Calculated properties

monoclinic gallium sesquioxide, Sn_Ga–Li_Ga center, charge +1, spin 1, on the Ga site with 4 O at a mean 1.84 Å and the Ga site with 6 O at a mean 2.00 Å, about Cs symmetry, nucleus: Li with 4 O at 1.83 to 1.93 Å, part of the defect, 1.93 Å from the atom with the most spin by DD-PBE0 on HSE06 geometries → a_iso(⁷Li) -3.52 MHz, dipolar HFCC A_dip of ⁷Li (A∥ = A_iso + 2A_dip) -1.28 MHz, ⁷Li quadrupolar coupling constant CQ 0.26 MHz, spin density integrated over the atom's Voronoi cell -0.007 electrons